DFT results

According to HSE06 (partly with r2SCAN force constants) + T-matrix and Boltzmann transport, Au on Zn's site in wurtzite ZnO (space group P63mc) (charge +1, Au relaxed off the site, no free-carrier scattering, averaged over directions) (remark: the same calculation in r2SCAN missed its lab check on dopants that give free carriers; the defect's scattering is probably a little low) has a threshold defect concentration (lowering the lattice thermal conductivity at 300 K by 10%) of 5.8e+18 cm⁻³ and a threshold defect concentration (lowering the lattice thermal conductivity at 300 K by 50%) of 1.1e+20 cm⁻³.
According to HSE06 on r2SCAN geometries, an O atom (bonded to 1 In and 2 Zn; 3.18 Å from the defect) at an O vacancy holding two H (charge 0; as two H on metals; the missing O was bonded to 2 In and 1 Ga; nearest metals In at 1.8 Å, Ga at 2.0 Å, In at 2.9 Å, Zn at 3.1 Å and In at 3.3 Å) in amorphous phase of In-Ga-Zn-O with 3:1:1 cation stoichiometry (remark: such values missed their lab check; a learned potential made the glass; includes a lasting rearrangement of the glass) has a quadrupole coupling C_Q of ¹⁷O of 5.73 MHz.
According to ωB97M-V//ωB97X-D3(BJ), the reactant-side complex (gas-phase protolysis, IrF₆ + PH₃ → Ir(PH₂)F₅ + HF) (2S + 1 = 4) (remark: not checked against measurements; strong spin-orbit coupling is left out) has an enthalpy at 298 K relative to the separated reactants of -72.0 kJ/mol.
At the HSE06 on r2SCAN geometries level, an O atom (bonded to 3 In and 2 Zn at 2.15 to 2.53 Å) in amorphous indium-zinc oxide (1:2 In:Zn) (non-defective cell, melt-quench realization 7) (remark: such values missed their lab check; a learned potential made the glass) shows a quadrupole coupling C_Q of ¹⁷O of -1.76 MHz.
At the harmonic transition-state theory on RPBE//rev-vdW-DF2 level, the reaction Rh(cod)(Cp)* + O* → Rh(Cp)* + cyclo[CH(O)CH2CH2CHCHCH2CH2CH]* on Rh(111) precovered with 5.1 O per nm² (1.57 nm² cell, cod: 1,5-cyclooctadiene) (remark: the barrier may be too high, as the path starts above the reactants' lowest state; only an estimate, as no saddle converged; may be too fast, as any rise to the separated fragments isn't counted) shows a log10 of the forward rate constant in s⁻¹ (200 °C, per site at unit coverages) of -22.4, a log10 of the forward rate constant in s⁻¹ (300 °C, per site at unit coverages) of -16.2 and a log10 of the forward rate constant in s⁻¹ (400 °C, per site at unit coverages) of -11.9.
According to harmonic transition-state theory on optB88-vdW//rev-vdW-DF2, the reaction HCOOH* → CHOH* + O* on Ru(0001) precovered with 1.3 dmpd per nm² (1.59 nm² cell, dmpd: 2,4-dimethylpentadienyl) (remark: the same calculation in rev-vdW-DF2 missed its lab check on clean surfaces' barriers) has a log10 of the forward rate constant in s⁻¹ (200 °C) of 5.2, a log10 of the forward rate constant in s⁻¹ (300 °C) of 6.4 and a log10 of the forward rate constant in s⁻¹ (400 °C) of 7.3.
At the r2SCAN with HSE06 band edges level, nickel on the silicon site (Ni_{Si}) in Si₂CN₄ (silicon carbodiimide nitride) (space group Aea2) (remark: a further charge may be stable; this method missed its lab check) shows a highest stable charge of 1 e and a lowest stable charge of -2 e.
According to DD-PBE0 on HSE06 geometries, beryllium on the silicon site neighboring arsenic on the silicon site (Be_{Si}–As_{Si}) in 4H-carborundum (4H polytype, charge 0, spin 1/2, on the hexagonal site of Si and the quasi-cubic site of Si, about C1 symmetry, nucleus: As with 4 C at 1.89 to 1.94 Å, part of the defect, 4.51 Å from the atom with the most spin) has a quadrupole coupling eQVzz/h of ⁷⁵As of -43.0 MHz and a net spin on the atom (in its Voronoi cell) of 0.003 electrons.